DFT results

1. Sr2SnSbP (P2_1/m): r2SCAN+SOC (remark: The undoped crystal's own electrons and holes change the coefficient by 10 μV/K or more up to 10¹⁸ per cm³ at 600 K and up to 10¹⁹ at 900 K, and the second set's often at heavier doping and lower temperature too. Those values, of which some even have their sign reversed, hang on the gap, and on giving electrons and holes the same relaxation time. r2SCAN usually makes a gap too narrow. HSE06 gives these bands a gap of 0.83 eV) intrinsic Seebeck coefficient at 600 K -426 uV/K, intrinsic Seebeck coefficient at 900 K -302 uV/K
2. RuGa3 (P4_2/mnm): r2SCAN+SOC (remark: The undoped crystal's own electrons and holes change the coefficient by 10 μV/K or more up to 10¹⁸ per cm³ at 600 K and up to 10¹⁹ at 900 K, and the second set's often at heavier doping and lower temperature too. Those values hang on the gap, and on giving electrons and holes the same relaxation time. HSE06 gives these bands a gap of 0.80 eV) intrinsic Seebeck coefficient at 300 K 447 uV/K, intrinsic Seebeck coefficient at 600 K 311 uV/K, intrinsic Seebeck coefficient at 900 K 236 uV/K